Q: What does r2SCAN meta-GGA give for Be on Si's site next to interstitial O in 4H-SiC (P63mc) (in its lowest form at each charge) (remark: not checked against measurements)?
A: The relaxation volume in charge state 0 is 5.1 Å^3, the biaxial strain coefficient of the formation energy, (001) plane, tensile strain positive, charge state q = 0 is -86 meV/%, the strain derivative of the defect formation energy for uniaxial stress along [100] (tensile strain positive), charge state 0, minimum over defect orientations is -107 meV/% and the strain sensitivity of the defect formation energy under [100] uniaxial tensile stress, signed maximum over orientations (q = 0) is 112 meV/%.

Task: estimate the HSE06 hybrid DFT result for the Be_Ga–Ge_Ga complex in β-Ga₂O₃ (energetically preferred configuration in each charge state) (remark: not checked against measurements).
Answer: relaxation volume for q = +1, EF at the VBM -7.7 Å^3 and Ω_rel for q = +1 with EF at the conduction-band minimum -0.3 Å^3

Task: estimate the r2SCAN meta-GGA result for the Mg_C–S_C complex in C (Fd3̄m, no. 227) (energetically preferred configuration in each charge state).
Answer: relaxation volume in charge state 0 16.4 Å^3, biaxial strain coefficient of the formation energy, (001) plane, tensile strain positive, charge state q = 0 -826 meV/%, strain derivative of the defect formation energy for uniaxial stress along [110] (tensile strain positive), charge state 0, minimum over defect orientations -526 meV/% and strain sensitivity of the defect formation energy under [110] uniaxial tensile stress, signed maximum over orientations (q = 0) -289 meV/%

Q: What does HSE06 hybrid DFT give for Ca on Al's site next to Hf on Al's site in wurtzite AlN (P63mc) (in its lowest form at each charge) (remark: not checked against measurements)?
A: The relaxation volume for q = -1, EF at the VBM is 22.0 Å^3, the Ω_rel for q = -1 with EF at the conduction-band minimum is 15.0 Å^3, the rate of change of the formation energy with equibiaxial tensile strain in (001), charge -1, Fermi level at the top of the valence band is -629 meV/%, the rate of change of the formation energy with uniaxial-stress tensile strain along [100], q = -1, Fermi energy at the valence band edge, lowest value over orientations is -227 meV/% and the maximum strain derivative of the defect formation energy over orientations, uniaxial tension along [100], charge state -1, Fermi level at the VBM is -215 meV/%.